DFT results

When SiHCl3 on the 0.25 ML hcp-O (2×2) precovered Ru(0001) surface (coverage 0.99 per nm², reacted: split into SiCl2 (on O and Ru), H (on Ru) and Cl (on Ru), 1 Si-H and 1 Si-Cl bonds opened) is calculated with vdW-DF2 (remark: not checked against measurements), the reactive adsorption energy from the gas (negative if exothermic) is -1.44 eV.
When gaseous Co(PF3)2 (name: bis(trifluorophosphine)cobalt) is calculated with ωB97X-D3(BJ), the Hirshfeld charge on the Co atom is -0.07 e, the Hirshfeld charge on each trifluorophosphine ligand is 0.03 e, the Hirshfeld spin population on the Co atom is 1.10 and the Hirshfeld spin population on each trifluorophosphine ligand is -0.05.
We ran PBEsol on a 6-atom Ru cluster on TiN(111), with a full layer of O in the places of the next N (lowest form found, unreacted with the surface) (remark: the same calculation in r2SCAN+rVV10 missed its lab check; rests on an intact structure that is metastable against reacting with the surface; an idealized termination) and found that its energy to split into adsorbed clusters of 4 and 2 atoms is 5.19 eV.
We ran RPBE-D3//r²SCAN+rVV10 on NH2 on the Ge(100)-(2×1):H surface, one H on every dimer atom (non-dissociative adsorption, θ = 0.78 nm⁻²) (remark: not checked against measurements; at best metastable, as a reacted form is lower in r2SCAN+rVV10; a bond of the surface opens) and found that its adsorption energy (negative if bound) is -1.28 eV.